Computed values

r²SCAN run on monoclinic Al₁₃V (C2/m) finished: G = 39.6 GPa, modulus of elasticity = 104 GPa, Poisson ratio (ν) = 0.32, crystal density = 2.98 g cm⁻³, B = 93.9 GPa, universal elastic anisotropy (AU) = 1.4
r2SCAN+rVV10 shifted to the HSE06 gap run on monoclinic AlK₃S₃ (C2/m) finished: RI (long-wavelength limit) = 1.84, electronic part of the relative permittivity (εel) = 3.39, real refractive index (589 nm) = 1.89, long-wavelength refractive-index anisotropy = 0.033, refractive-index anisotropy at 589 nm = 0.037, νd = 24